Computed values

hexagonal GaN, Li-P pair (Li_Ga–P_N), charge +1, spin 1/2, about C1 symmetry, nucleus: Ga with 3 N at 1.88 to 1.90 Å, 2.94 Å from the atom with the most spin | r2SCAN on HSE06 geometries (remark: this charge is never the stable one; the isotropic part lacks core polarization; in a test radical the isotropic part was over 25% off the all-electron value) | isotropic hyperfine parameter a(⁶⁹Ga) 8.48 MHz | Ga-69 dipolar hyperfine constant A_dip (A∥ = A_iso + 2A_dip) 7.89 MHz